According to GGA-PBEsol, the band of the Ga-O stretch of OH bonded to Ga (one mode per cell) at the reacting site before the step O-H* + O-Si(SiCl3)Cl2* → (O)2Si(SiCl3)Cl* + HCl (earlier: Si2Cl6 binds at O-H and loses Cl as HCl; SiCl3 = trichlorosilyl) on amorphous InGaZnO4 slab bearing 6.9 OH per square nanometer of surface (1.2 nm² cell) (remark: such values missed their lab check in r2SCAN+rVV10; one small patch, and a learned potential made the glass) has a harmonic frequency of 602 cm-1.

According to DD-PBE0 on HSE06 geometries, Y on Hf's site in HfZrO4 in Pc (polar orthorhombic phase, Hf and Zr in alternate (001) planes, charge +1, spin 1, about C1 symmetry, nucleus: Zr with 7 O at 2.06 to 2.24 Å, 4.21 Å from the atom with the most spin) (remark: a lower, rearranged state exists; the defect's images may have set the spin's place; the isotropic part is numerically unsure by about 3 MHz; the isotropic part lacks core polarization) has a ⁹¹Zr isotropic hyperfine coupling constant of 5.88 MHz.

At the r2SCAN+rVV10 level, tetragonal P42/nmc HfO2 with Y substituting 12.5% of the cation sites and charge-compensating vacancies on 3.12% of the O sites (clamped to the polar phase's (001) plane at -2% biaxial strain, in its own lowest orientation, one quasi-random Hf28Y4O62 cell) (remark: not checked against measurements; the tetragonal cell is distorted, and is tetragonal only on average) shows a theoretical E_gap (counting any defect levels) of 4.82 eV.

At the B2GP-PLYP-D3(BJ)//ωB97X-D3(BJ) level, the gas-phase dissociative electron attachment e⁻ + Pd(NH2)(hfac) → Pd(hfac)⁻ + NH2 (hfac: hexafluoroacetylacetonato) (remark: not checked against measurements) shows a minimum energy thermochemically required for the reaction at 0 K of 0.15 eV.

According to ωB97X-D3(BJ), the reactant complex of the gas-phase protolysis Nb(CH3O)3F2 + CH3OH → Nb(CH3O)4F + HF (singlet) has a relative entropy at 298 K and 1 bar (vs. separated reactants) of -156.0 J/(mol K) and a q_Hirshfeld (first reactant fragment) of -0.18 e.

At the PBEsol ΔSCF on r2SCAN+rVV10 geometries level, a C atom (in C2H3O; bonded to O and C, and to 3 Ta of the surface) of reacted acetic acid (split into C2H3O (on Ta), O (on Ta) and H (on Ta)) on bare θ-TaN(0001), ending in Ta (coverage 1.12 per nm²) (remark: its lab check passed, but had no case like this; the surface is metastable, as it has a lower form; other products may be lower) shows a C 1s binding energy (referenced to the Fermi level, calibrated to one measured line) of 285.17 eV.

According to GGA-PBEsol, the band of the O-H stretch of OH bonded to three Mg (2 modes per cell) at the reacting site after the step O-H* + Hf(NMe2)4 → O-Hf(NMe2)3* + HNMe2 on hydroxylated MgO(111), with 13.1 bridging OH per nm² (0.9 nm² cell) (remark: not checked against measurements; the product may have lower forms; rough, from few k-points) has an in-plane IR intensity per cell (x + y) of 16 km/mol.

At the HSE06//r2SCAN+rVV10 level, diamond(111), with one H on each top C atom, after replacing 4.6 H per nm² by Cl (0.88 nm² cell) (remark: r2SCAN+rVV10 missed its lab check on level shifts) shows a vacuum-referenced VBM of the slab's upper half of -5.82 eV and a lowest unoccupied state in the upper half of the slab, referenced to the vacuum level of -1.11 eV.

According to r2SCAN on r2SCAN+rVV10 geometries, intact adsorbed HexSH on hydroxylated monoclinic ZrO2(-111), with 4.5 bridging OH per nm² (coverage 0.75 per nm²) (remark: at best metastable, as a reacted form is lower) has a ΔVL on adsorption with respect to the adsorbate-free substrate of -0.31 eV.

According to HSE06-D3(BJ)//r2SCAN+rVV10 with a ωB97M-V cluster correction, the etch step (*O)3Si(OCH3) + HCl(g) → (*O)2SiCl(OCH3) + *OH (HCl breaking the Si-O back bond) on (101) α-cristobalite SiO2 bearing 4.9 OCH3 groups per nm² (1.63 nm² cell) (remark: not checked against measurements) has an energy change on adsorption of the intact reactant (negative if bound) of -0.33 eV and an E(product) − E(separated reactants) of 1.15 eV.

According to optB88-vdW on rev-vdW-DF2 geometries, an ordered monolayer of the amine C10H6F17N (R-NH2 → RNH2*, R = 1H,1H,2H,2H-perfluorodecyl) on pristine Re(0001) (3.05 molecules per nm², 1 per cell) (remark: this kind of calculation missed its lab check; such changes were mostly too negative; noisy by about 0.05 eV) has a ΔΦ of -1.76 eV.

At the r2SCAN molecular dynamics level, the recoil ejection of H2O from the surface of amorphous HfO2 with 6.7 OH per nm², then modified (added HCl: 0.8 per nm²) (kick along the outward normal to the group H2O as a whole, which has 1 O-Hf bond to the surface and whose O lies 0.73 Å below the highest atom, 1.19 nm² cell at 0 K) (remark: not checked against measurements; a learned potential made the glass) shows an estimated outward kinetic energy Ek retained by H2O after ejection by a recoil of 2.051 eV of 0.18 eV and an estimated outward kinetic energy Ek retained by H2O after ejection by a recoil of 3.418 eV of 1.53 eV.